Ta3GeSi5 (C2)
functional: SevenNet-l3i5 (machine-learned potential)
bulk modulus B: 161 GPa

monoclinic NiPt<sub>7</sub>Al<sub>4</sub> (Pm, No. 6)
functional: r²SCAN
bulk modulus B: 219 GPa

Sc4CSe3 (Cmmm)
functional: HISS
bulk modulus B: 102 GPa

triclinic SrCa<sub>5</sub>Ir<sub>2</sub>O<sub>12</sub> (P1, No. 1)
functional: MACE-MPA-0 (machine-learned potential)
bulk modulus B: 93 GPa

tetragonal YCoAl<sub>5</sub> (P4/mmm, No. 123)
functional: PET-OMat-S (machine-learned potential)
bulk modulus B: 91 GPa

Hf2Zr2C3 (P-1)
functional: GGA-PBEsol
remark: doubtful: it relaxed to a cell whose proportions differ from the given one's by over 8%
bulk modulus B: 187 GPa

tetragonal NaAlI<sub>4</sub> (I-4, No. 82)
functional: GGA-PBEsol
bulk modulus B: 4 GPa

tetragonal Ca<sub>2</sub>MgRh<sub>2</sub> (P4/mbm, No. 127)
functional: GGA-PBEsol
bulk modulus B: 67 GPa

orthorhombic Ca<sub>3</sub>MgO<sub>4</sub> (Cmmm, No. 65)
functional: GGA-PBEsol
bulk modulus B: 123 GPa

tetragonal SrCa<sub>2</sub>PSb (P4mm, No. 99)
functional: SevenNet-l3i5 (machine-learned potential)
remark: doubtful: it relaxed to a cell whose proportions differ from the given one's by over 8%
bulk modulus B: 26 GPa

cubic Ge<sub>5</sub>Sb<sub>3</sub> (Pm-3m, No. 221)
functional: r²SCAN
bulk modulus B: 69 GPa

orthorhombic Ba<sub>2</sub>SnGe (Amm2, No. 38)
functional: MACE-MPA-0 (machine-learned potential)
bulk modulus B: 33 GPa

cubic CaYIr (F-43m, No. 216)
functional: GGA-PBEsol
bulk modulus B: 71 GPa

monoclinic Ga<sub>6</sub>NP<sub>3</sub>As<sub>2</sub> (Pm, No. 6)
functional: PET-MAD-S 1.6 (machine-learned potential)
bulk modulus B: 81 GPa

monoclinic Pd<sub>3</sub>Pt<sub>3</sub>CoAl<sub>2</sub> (Cm, No. 8)
functional: PET-OMat-S (machine-learned potential)
bulk modulus B: 176 GPa

rhombohedral MgZn<sub>3</sub>C<sub>4</sub>N<sub>8</sub> (R-3m, No. 166)
functional: PET-OMat-S (machine-learned potential)
bulk modulus B: 97 GPa

orthorhombic Ca<sub>8</sub>Bi<sub>3</sub>AsO<sub>2</sub> (Amm2, No. 38)
functional: SevenNet-l3i5+D3(BJ) (machine-learned potential)
bulk modulus B: 48 GPa

Y4InSe3 (I4/mmm)
functional: HSEsol
bulk modulus B: 76 GPa

trigonal HfZr<sub>2</sub>S<sub>6</sub> (P-31m, No. 162)
functional: rev-vdW-DF2
bulk modulus B: 38 GPa

tetragonal BaZnS<sub>2</sub> (P4<sub>2</sub>/m, No. 84)
functional: GGA-PBEsol
bulk modulus B: 31 GPa

trigonal Ba<sub>3</sub>NbFe<sub>2</sub>O<sub>9</sub> (P-3m1, No. 164)
functional: r²SCAN
remark: doubtful
bulk modulus B: 161 GPa

monoclinic Ti<sub>2</sub>Nb<sub>2</sub>In (C2/m, No. 12)
functional: GGA-PBEsol
bulk modulus B: 129 GPa

TaAuAl (P4/nmm)
functional: GGA-PBEsol
bulk modulus B: 154 GPa

Cu3AgP4Se4 (Pm)
functional: PET-OMat-S (machine-learned potential)
bulk modulus B: 63 GPa